Simulation summary

compound; case; theory; remark; result
gas-phase reaction Te(tBu)2 → Te(tBu) + tBu; -; ωB97M-V//PBE0-D3(BJ); spin-orbit coupling is treated only roughly; "bond dissociation enthalpy at 298 K 187.0 kJ/mol; Gibbs energy of reaction at 298 K and 1 bar 127 kJ/mol; Gibbs energy of reaction at 500 K and 1 bar 85 kJ/mol; Gibbs energy of reaction at 700 K and 1 bar 44 kJ/mol"
gas-phase reaction Rh(C5Me5)(CO)2 → Rh(C5Me5)(CO) + CO; -; PBE0-D3(BJ); "not checked against measurements; a ground state's spin is unsure"; "bond dissociation enthalpy at 298 K 236.2 kJ/mol; reaction entropy at 298 K and 1 bar 159 J/(mol K)"
gas-phase reaction IrCp(CO)(PF3) → IrCp(PF3) + CO; -; CCSD(T)//PBE0-D3(BJ); not checked against measurements; bond dissociation enthalpy at 298 K 293.5 kJ/mol
the gas-phase reaction GaCl3(NMe3) → GaCl3 + NMe3; -; PBE0-D3(BJ); this method missed its lab check; "bond dissociation enthalpy at 298 K 156.5 kJ/mol; reaction entropy at 298 K and 1 bar 172 J/(mol K)"
the gas-phase reaction ScCl2Br → ScCl2 + Br; -; r²SCAN-D4//PBE0-D3(BJ); not checked against measurements; bond dissociation enthalpy at 298 K 438.2 kJ/mol
gas-phase reaction Fe(cod)(CO)3 → Fe(cod)(CO)2 + CO; cod: 1,5-cyclooctadiene; ωB97M-V//PBE0-D3(BJ); "this method missed its lab check; unsure, as CCSD(T) disagrees"; "bond dissociation enthalpy at 298 K 98.6 kJ/mol; Gibbs energy of reaction at 298 K and 1 bar 48 kJ/mol; Gibbs energy of reaction at 500 K and 1 bar 12 kJ/mol; Gibbs energy of reaction at 700 K and 1 bar -23 kJ/mol"
the gas-phase reaction CCl2 → CCl + Cl; -; r²SCAN-D4//PBE0-D3(BJ); -; bond dissociation enthalpy at 298 K 328.6 kJ/mol
gas-phase reaction AsH2(OH) → AsH2 + OH; -; r²SCAN-D4//PBE0-D3(BJ); not checked against measurements; bond dissociation enthalpy at 298 K 309.1 kJ/mol